- orthorhombic Bi3GaS6 (space group No. 36), point defect S_Bi, Wyckoff site 8b, x = 0.19, y = 0.4, z = 0.07: r2SCAN+rVV10 with HSE06 band edges (remark: further charges may be stable) charge-state transition level (+/-) referenced to the VBM 0.92 eV, charge-state transition level (+/-) under the CBM 1.22 eV
- monoclinic gallium vanadate (GaVO4) (space group No. 12), point defect Mo_V: DD-RSH-CAM (remark: further charges may be stable) charge-state transition level (+/0) referenced to the VBM 2.58 eV, donor ionization energy (+/0) 2.25 eV